Calculated properties

r2SCAN run on wurtzite AlN with Mg on 8.33% of the cation sites and Zr on 8.33% of the cation sites, (0001) film at +2% biaxial strain, one quasi-random Al40Mg4Zr4N48 cell, single domain (remark: the same calculation in r2SCAN+rVV10 missed its lab check) finished: d33,f (clamped film, out-of-plane) = 9.53 pm/V
rev-vdW-DF2 run on the reaction SiCl3N(C(CH3)(NCH3))(CH3)* → Me-amd* + SiCl3* on Si-terminated MnP-type RhSi(011) (axes b < a < c), Me-amd: N,N'-dimethylacetamidinate (remark: this method missed its lab check; a lower path, on which other bonds change too, may exist; only an estimate, as no saddle converged) finished: transition-state level on the energy profile, with the gas-phase reactant as zero = 0.17 eV